{"compound": "TaAs₂", "space_group": "C2/m, #12", "system": "substitutional Zr on the Ta site, 16.7% Zr", "method": "r²SCAN", "computed gap between filled and empty levels [eV]": 0.000}
{"compound": "In₃Ga₄PAs₆", "space_group": "Cm, #8", "system": "substitutional Ge on the As site (site 5 of 6), 16.7% Ge", "method": "HSE06", "computed gap between filled and empty levels [eV]": 0.000}
{"compound": "TlGeF₂Br", "space_group": "P-1, #2", "system": "neutral Br vacancy, 30-atom cell", "method": "DD-r2SCANH", "computed gap between filled and empty levels [eV]": 2.300, "net spin moment of the cell [μB]": 1, "largest spin moment on one atom [μB]": 0.298}
{"compound": "SrRu₂O₆", "space_group": "P-31m, #162", "method": "HISS", "computed gap between filled and empty levels [eV]": 0.000}
{"compound": "Mg₂STe", "space_group": "R3m, #160", "system": "neutral Mg vacancy (next to 1 S and 3 Te), 64-atom cell", "method": "r2SCAN50", "computed gap between filled and empty levels [eV]": 2.974, "net spin moment of the cell [μB]": 2, "largest spin moment on one atom [μB]": 0.453}
{"compound": "Ta₂Te₂Se", "system": "two-dimensional structure", "method": "HISS", "computed gap between filled and empty levels [eV]": 0.000}
{"compound": "cubic Mg₂Ge", "method": "PBEsol", "computed gap between filled and empty levels [eV]": 0.080}
{"compound": "Ga₂AlNP₂", "space_group": "P3m1, #156", "method": "WC", "computed gap between filled and empty levels [eV]": 0.000}
{"compound": "CaWO₄", "space_group": "I4₁/a, #88", "system": "substitutional Au on the W site, 1 in 8", "method": "LDA", "computed gap between filled and empty levels [eV]": 0.302}
{"compound": "In₆Al₂P₇Sb", "space_group": "R3m, #160", "system": "neutral In vacancy (site 6 of 6), 48-atom cell", "method": "HSE06", "remark": "doubtful: the run may have ended in a false, metastable or unconverged electronic or spin state", "computed gap between filled and empty levels [eV]": 0.000, "net spin moment of the cell [μB]": 1, "largest spin moment on one atom [μB]": 0.511}
{"compound": "kesterite Cu₂ZnGeTe₄", "system": "substitutional P on the Cu site (site 2 of 2), 12.5% P", "method": "HSE06", "computed gap between filled and empty levels [eV]": 0.000}
{"compound": "Ag₃AsS₄", "space_group": "Pmn2₁, #31", "system": "substitutional Cr on the Ag site (site 2 of 2), 1 in 12", "method": "HSE06", "computed gap between filled and empty levels [eV]": 0.000}
{"compound": "pyrite-type PdN₂", "method": "MS-B86bl", "remark": "doubtful: the k-points may have missed a band edge, or a crossing of bands", "computed gap between filled and empty levels [eV]": 0.088}
{"compound": "TaNbAsP", "space_group": "Cc, #9", "system": "neutral Ta vacancy (site 2 of 2), 32-atom cell", "method": "r²SCAN", "computed gap between filled and empty levels [eV]": 0.000}
{"compound": "hexagonal GeSb4Te7", "space_group": "P-3m1", "system": "Ir substituting for Ge, 1 in 4", "method": "LDA", "computed gap between filled and empty levels [eV]": 0.000}
{"compound": "eulytite (Bi₄Si₃O₁₂)", "system": "substitutional Nb on the Bi site, 1 in 8", "method": "DD-PBE0", "computed gap between filled and empty levels [eV]": 2.626, "net spin moment of the cell [μB]": 2, "largest spin moment on one atom [μB]": 1.503}